isolated Na⁰–Pt⁰ atom pair, lowest electronic state found, spin-unrestricted by scalar-relativistic r2SCAN -> net number of unpaired electrons at 2.2 Å 1
La substituting for Al in a stack of amorphous Al2O3 sandwiched between TaN(001) electrodes, with 4.8 nm⁻² of excess O, 2.6 Å from the electrode's outer plane at interface 1, at a site bonded to 4 O, 8.0×10¹³ per cm² by HSE06 (remark: one site in one model; includes a wider rearrangement of the stack; only its sign was checked against measurements) -> change in electron barrier height, ΔΦB,n (positive = higher EWF) 0.37 eV
gas-phase ion-pair dissociation e⁻ + SnCl(OH) → Sn(OH)⁺ + Cl⁻ + e⁻ by r2SCAN-D4//ωB97X-D3(BJ) (remark: not checked against measurements) -> 0 K thermochemical limit for the reaction 7.41 eV
cubic diamond (C), substitutional aluminum dopant (Al_C), charge +1, 2 unpaired electrons, no free-carrier scattering, 1e20 defects/cm³, 300 K, relaxation-time approximation by r2SCAN + T-matrix and Boltzmann transport (remark: this method missed its lab check on dopants that give free carriers; leaves out scattering by the defect's spin or reorientation; rough, as its spin state depends on the k-points; sensitive to a small gap between the defect's levels) -> frequency below which phonons carry 50% of the heat 5.4 THz, Λph at 50% cumulative κph 1300 nm
TaBr5 + AlI3 → AlBrI3 + TaBr4 reaction with all species adsorbed on Al-terminated Al3Ta(110) by rev-vdW-DF2 (remark: this method puts whole depositions too far uphill; a bond is so stretched that an adsorbate may be little more than its pieces) -> surface reaction energy ΔE, each adsorbate in its own cell -0.57 eV
CH3CH2CH2* → CH3CH2CH* + H* on the Si-terminated C54-TiSi2(111) surface by rev-vdW-DF2 -> stretched C-H bond length in the TS geometry (bond breaking) 1.72 Å, ν_imag of the transition state (magnitude, slab frozen) 831 1/cm, net charge on the adsorbate at the saddle point (Bader partitioning) -1.16 e, zero-point energy correction to the forward activation energy -0.15 eV
clean (0001) surface of ruthenium, reaction Ru(tmm)(CO)3 → C7H5O3Ru* + H* (by C-H scission; Ru(tmm)(CO)3 = tricarbonyl(trimethylenemethane)ruthenium) at a full inhibitor layer of HCOOH (bound by HCOOH → CHO2* + ½ H2; 7.6 per nm²), 1.57 nm² cell by r2SCAN+rVV10 (remark: an unconfirmed saddle; the inhibitors move aside, over an unknown barrier) -> dTS(C–H), reacting atoms 1.60 Å, dTS(H–Ru), reacting atoms 2.42 Å, dTS(C–Ru), reacting atoms 1.98 Å
A-type La2O3, rhodium at the lanthanum position (Rh_La) by r2SCAN (remark: the spin is unsure) -> unpaired-spin count for q = -2 0.0, unpaired-spin count for q = -4 0.0, Rh site-projected magnetic moment inside the PAW augmentation sphere, defect charge +5 1.41 μ_B, Rh site-projected magnetic moment inside the PAW augmentation sphere, defect charge +3 1.56 μ_B, Rh site-projected magnetic moment inside the PAW augmentation sphere, defect charge +2 1.30 μ_B, Rh site-projected magnetic moment inside the PAW augmentation sphere, defect charge +1 1.85 μ_B
H_i defect in amorphous In-Ga oxide, cation ratio In:Ga = 1:1, 180-atom sample no. 3, Fermi level at the conduction band minimum, against ½H2 by HSE06 (remark: a learned potential made the glass; not checked against measurements; includes a lasting rearrangement of the glass) -> formation energy of a hydroxyl with two nearby trapped electrons at the most stable site in charge state -1 0.26 eV
amorphous Si3N4 with 4.3 NH2 and 4.3 NH per nm², reaction [C5H7O2]* + HfCpCl3 → Cl* + [C5H7O2]Hf(C5H5)Cl2 (HfCpCl3 = trichloro(cyclopentadienyl)hafnium) at a full inhibitor layer of acetylacetone (enol) (bound by Hacac + NH2* → C5H7O2* + NH3; 3.4 per nm²), less one molecule per cell,, 1.16 nm² cell, gas at 10 Pa by transition-state theory on ωB97M-V//r2SCAN+rVV10 (remark: not checked against measurements; its edge-sharing tetrahedra may be unusually reactive; one patch of a glass that a learned potential made; the slab has a lower form; with estimated vibrations) -> log10 of the net turnover frequency in s⁻¹ at 150 °C, neglecting competing reactions -18.0, log10 of the net turnover frequency in s⁻¹ at 250 °C, neglecting competing reactions -15.3, log10 of the net turnover frequency in s⁻¹ at 350 °C, neglecting competing reactions -13.4
amorphous SiO2 with 4.1 OH/nm², MoO2Cl2 adsorbed on a full inhibitor layer of (3-aminopropyl)triethoxysilane (bound by APTES + H* → SiC7H18NO2* + C2H6O; 1.4 per nm²), less one molecule per cell,, 1.45 nm² cell by transition-state theory on r2SCAN+rVV10 (remark: not checked against measurements; one patch of a glass that a learned potential made; the slab has a lower form; with estimated vibrations) -> activation energy of non-dissociative desorption at 400 °C (Arrhenius) 1.17 eV, log10 of the desorption prefactor of the molecularly adsorbed species in s⁻¹ at 400 °C 18.0, lg(k_des/s⁻¹), molecular desorption, T = 250 °C 6.7, lg(k_des/s⁻¹), molecular desorption, T = 400 °C 9.2, lg(k_des/s⁻¹), molecular desorption, T = 550 °C 10.8
isolated P⁰–Tc⁰ atom pair, lowest electronic state found, relative to the separate atoms by scalar-relativistic ωB97M-V (remark: not checked against measurements) -> E_int at R = 0.5 Å 1203.4 eV, E_int at R = 0.6 Å 689.3 eV, E_int at R = 0.7 Å 421.5 eV, E_int at R = 0.8 Å 265.4 eV, E_int at R = 0.9 Å 166.8 eV, E_int at R = 1 Å 103.0 eV
loss of Cl⁻ from WF3Cl on gas-phase electron attachment to leave neutral WF3 by CCSD(T)//ωB97X-D3(BJ) (remark: not checked against measurements; a ground state's spin is unsure) -> 0 K thermochemical limit for the reaction 0.30 eV
a single Mn adatom on Ni(111) by transition-state theory on r2SCAN+rVV10 with RPBE's prefactor (remark: this method missed its lab check on barriers; only a scale, as the barrier is under 3 kT) -> per-path rate constant for hopping in the lowest-barrier direction at 25 °C 9.5e+10 s⁻¹, per-path rate constant for hopping in the lowest-barrier direction at 100 °C 1.7e+11 s⁻¹, per-path rate constant for hopping in the lowest-barrier direction at 250 °C 3.3e+11 s⁻¹, per-path rate constant for hopping in the lowest-barrier direction at 400 °C 4.8e+11 s⁻¹
clean (110) surface of tungsten, bis(cyclopentadienyl)dimethylhafnium adsorbed on a full inhibitor layer of trimethoxy(propyl)silane (bound by Si(nPr)(OMe)3 → SiC5H13O2* + CH2O* + ½ H2; 2.0 per nm²), 1.48 nm² cell, gas at 10 Pa by transition-state theory on optB88-vdW//r2SCAN+rVV10 (remark: not checked against measurements; with estimated vibrations) -> log10 θeq of the intact molecule at 250 °C, neglecting reactions -4.9
silicon-doped HfO2 in the polar Pca2_1 phase, Si on 6.25% of cation sites, clamped to the polar phase's (111) plane at -2% biaxial strain, in its own lowest orientation, one quasi-random Hf30Si2O64 cell by r2SCAN+rVV10 -> average Bader charge of Si 3.31 e, average Bader charge of Hf 2.72 e, average Bader charge of O -1.38 e
initially unpassivated iridium (100) surface with hydrogen adsorbed to an areal density of 20.4 atoms/nm², reaction 1/2 H2(g) → H(surface), 1.18 nm² cell by rev-vdW-DF2//r2SCAN+rVV10 (remark: r2SCAN+rVV10 missed its lab check) -> mean energy change of the reaction on going from zero to this coverage -0.56 eV, coverage-averaged reaction energy, 13.6 nm⁻² → this coverage -0.34 eV
non-crystalline In-Zn oxide of metal composition In:Zn = 1:5, metal with a share of the trapped electrons at an O vacancy (charge 0) by r2SCAN (remark: such values missed their lab check, which had only other elements; a learned potential made the glass; some sites may ionize in a larger cell) -> mean magnitude of the ¹¹⁵In quadrupolar coupling constant C_Q over 5 sites where that atom is In 172 MHz, min abs(C_Q) for ¹¹⁵In over 5 sites where that atom is In 84 MHz, unsigned quadrupolar coupling C_Q of the ¹¹⁵In nucleus, greatest value among 5 sites where the species is In 295 MHz, 1σ width of the distribution of indium-115 quadrupolar coupling (C_Q) magnitudes over 5 In sites 83 MHz
surface reaction Al(C2H5)2F_ads → Al(C2H5)F_ads + C2H5_ads at the Al/Ir-terminated (110) surface of IrAl by harmonic transition-state theory on RPBE//rev-vdW-DF2 -> log10 of the rate constant of the forward reaction in s⁻¹ at 200 °C 11.9, log10 of the rate constant of the forward reaction in s⁻¹ at 300 °C 12.1, log10 of the rate constant of the forward reaction in s⁻¹ at 400 °C 12.2, lg(k_rev/s⁻¹) at 300 °C, site-normalised, unit coverages 7.1, log₁₀ of the surface reaction probability per collision from the gas phase at 300 °C -0.1
hole-induced peroxide defect (self-trapped holes, net charge +2) in amorphous In-Ga-Zn oxide of atomic ratio In:Ga:Zn = 2:1:1, on atoms within a few Å of an O site at the top of the valence band, originally bonded to Ga at 1.84 Å, Zn at 1.87 Å, Zn at 1.89 Å by HISS (remark: a learned potential made the glass; not checked against measurements, and a related check on crystals missed; a single hole may be bound too weakly; one site in one model) -> effective electron–electron correlation energy U -0.49 eV
zinc blende AlN with La on 8.33% of the cation sites, stress-free, one quasi-random Al44La4N48 cell by r2SCAN+rVV10 (remark: not checked against measurements) -> energy relative to the wurtzite phase 43.4 meV per formula unit
N on O's site near the interface of amorphous HfO2 on amorphous In3GaZn2O8, 6.4 Å into the amorphous In3GaZn2O8 from interface 1 by TASK (remark: one site in one model; shallow levels aren't counted; includes a wider rearrangement of the stack) -> stable charge state at the VBM of amorphous In3GaZn2O8 3 e, stable charge q with the Fermi energy at the amorphous In3GaZn2O8 conduction-band edge -1 e
Ti(NH)I2* + H* → Ti(NH)I* + HI* step on the (100) surface of TiN with mixed N/Ti termination by harmonic transition-state theory on RPBE//rev-vdW-DF2 (remark: only an estimate, as no saddle converged) -> log10 of the forward reaction rate per site in s⁻¹ at unit coverages and 200 °C -8.2, log10 of the forward reaction rate per site in s⁻¹ at unit coverages and 300 °C -4.5, log10 of the forward reaction rate per site in s⁻¹ at unit coverages and 400 °C -1.9, lg(k_rev/s⁻¹) at 300 °C, site-normalised, unit coverages 11.9
the reaction CH2C(C)NH2* → CH2CC* + NH2* on Mo/N-terminated β-Mo2N(001) by optB88-vdW//rev-vdW-DF2 (remark: the same calculation in rev-vdW-DF2 missed its lab check; the program warned about an electronic state) -> activation energy from the adsorbed reactant 1.01 eV